Calculated properties

BiMoTi2 in P4/mmm, neutral antisite titanium on the molybdenum sublattice, relative to the pure elements, supercell of 32 atoms
functional: hybrid DFT (HSE06)
remark: doubtful: it includes the strain energy of another functional's geometry
formation energy E_f: 0.00 eV